Simulation summary

According to AM05, Ge_{B} (site 1 of 6) in B8N3P4As (Pmm2) (1 in 32) has a net spin moment of the cell of 0.926 μB and a largest spin moment on one atom of 0.207 μB.
According to r2SCAN+rVV10, the (10-10) face of Ru3Ir (P63/mmc) (9.3 Å film) has a work function of 5.15 eV.
At the sX-LDA level, v_{Te} (q = 0) (next to 1 Hg and 3 Mg) in MgCd2HgTe4 (P3m1) (32-atom cell) shows a calculated widest gap near the Fermi level of 1.139 eV and a calculated gap between filled and empty levels of 1.139 eV.
According to GGA-PBEsol, Mg3CdSn2O8 (Pm) has a volume of 11.6 Å³ per atom.